Computed values

formula  symmetry  system  theory  remark  result
iron diarsenide (FeAs2)  Pnnm  Ar_{i}⁰, 24-atom simulation cell  r2SCAN  -  total magnetic moment per cell 1.998 μB; maximum atom-resolved spin moment 0.786 μB
TiNbMo2  Imm2  -  MACE-MPA-0 (machine-learned potential)  -  volume per atom 16 Å^3/atom
Si6Ge5Sn  P3m1  neutral Ge vacancy (site 1 of 5), 36-atom cell  PBE  doubtful: the moment doesn't fit the electron count, so bands are partly filled on this k-mesh  total magnetic moment per cell 0.667 μB; maximum atom-resolved spin moment 0.045 μB
CdSe2Zn  P3m1  -  PBEsol  -  volume per atom 25 Å^3/atom